## CaOF (space group C2/m), +2.4% isotropic strain within the (001) plane
HSE06 results
calculated minimum vertical band gap: 6.213 eV
strain energy: 6.377 meV/atom
average in-plane normal stress (+ tensile, − compressive): 3.137 GPa

## HfAuAg (space group I4mm)
PBEsol+SOC results
density of states N(E) averaged over approximately E_F ± 0.2 eV: 0.508 states/eV per atom

## SnBi4S7 (space group Cm), -1.5% uniaxial strain along [100]
WC results
electron band mass: 0.25 m₀

## InFe2Ti (space group P4/mmm)
SevenNet-0 (machine-learned potential) results
remark: doubtful: it relaxed to a cell whose proportions differ from the given one's by over 8%
lowest zone-center optical phonon frequency (negative if imaginary): 107.9 cm⁻¹

## KTl2TaSe4 (space group I-42m)
GAM results
electron band mass: 1.39 m₀

## In6AlAsP2Sb4 (space group Cm)
PBEsol results
mean atomic volume: 30 Å^3/atom

## Ru4Ag3InCo2 (space group Amm2)
HSE06 results
remark: doubtful: it includes the strain energy of another functional's geometry
formation energy from the elements: 0.1 eV/atom

## CrCoRbF6 (space group P312)
PET-OMat-S (machine-learned potential) results
elastic constant C44: 13.34 GPa
Poisson's ratio (Hill): 0.311
longitudinal sound velocity v_l (polycrystalline): 4.060 km s⁻¹
polycrystalline shear wave velocity: 2.128 km s⁻¹
θ_D^el: 274.7 K

## Pt3CoY2Si4 (space group P-4m2)
HSE12s results
calculated band gap E_g: 0.0 eV

## WV2Si6 (space group C222)
HSE06 results
mean atomic volume: 13 Å^3/atom

## Zn6Au2AgTa3 (space group Cmmm)
HSE06 results
lowest zone-center optical phonon frequency (negative if imaginary): 39.24 cm⁻¹

## NiTa (space group Pmma)
HSE06 results
formation energy from the elements: -0.1 eV/atom